Compound; Symmetry; Case; Theory; Remark; Result
alpha-quartz SiO2; P3221; As on Si's site next to P on Si's site, charge -1, spin 1/2, about C1 symmetry, nucleus: O with 2 Si at 1.61 to 1.64 Å, 3.19 Å from the atom with the most spin; r2SCAN on HSE06 geometries; this charge is never the stable one; "electric quadrupole interaction constant eQV_zz/h of O-17 -5.21 MHz; Voronoi spin population of the atom 0.039 electrons"
beta-Ga2O3; -; copper replacing gallium (CuGa), charge -1, spin 1/2, on the Ga site with 6 O at a mean 2.00 Å, about C1 symmetry, nucleus: O with 3 Ga at 1.84 to 2.02 Å and 1 Cu at 2.21 Å, 2.21 Å from the atom with the most spin; r2SCAN on HSE06 geometries; the sign means little, as η is near 1; electric quadrupole interaction constant eQV_zz/h of O-17 3.17 MHz